Calculated properties

According to r²SCAN, tetragonal Ca4ScZn5(001) in P4/mmm, #123 (Zn termination above Ca and Zn) has an E_vac − EF of 3.75 eV.
At the r²SCAN level, tetragonal ZrFe4Al8(110) in I4/mmm, #139 (2 Fe termination above 2 Al) shows an E_vac − EF of 4.11 eV.
At the r²SCAN level, tetragonal Cr2As(100) in P4/nmm, #129 (Cr2As termination above Cr2As) shows an E_vac − EF of 4.31 eV.
At the r²SCAN level, orthorhombic ScAgInSn(010) in Pmmm, #47 (a half layer of AgSn termination above ScIn) shows an E_vac − EF of 4.58 eV.
According to r²SCAN, rhombohedral Ni3(O2)4(11-20) in R-3, #148 (O termination above NiO2) has an E_vac − EF of 5.25 eV.
According to r²SCAN, eta-Ti3NiAl2N(110) (a half layer of Al termination above 2 Ti) has an E_vac − EF of 3.71 eV.
According to r2SCAN+rVV10, the (001) surface of BiIn3Te2 in I4/mmm (ending in Te over In) has an E_vac − EF of 4.34 eV.
At the r²SCAN level, tetragonal PdPt2(001) in I4/mmm, #139 (Pt termination above Pt) shows an E_vac − EF of 5.79 eV.
According to r²SCAN, tetragonal Sr5BiNi2O10(001) in I4/mmm, #139 (O termination above O and 2 Sr) has an E_vac − EF of 3.47 eV.
According to r²SCAN, trigonal BaPtAsO6(10-10) in P312, #149 (a half layer of BaO2 termination above As) has an E_vac − EF of 5.23 eV.
According to r²SCAN, tetragonal Fe5SiB2(110) in I4/mcm, #140 (a half layer of B termination above 2 Fe) has an E_vac − EF of 4.70 eV.
According to r²SCAN, tetragonal CaMn4Al8(110) in I4/mmm, #139 (CaMn2 termination above 2 Al, 2 Al and 2 Mn) has an E_vac − EF of 3.30 eV.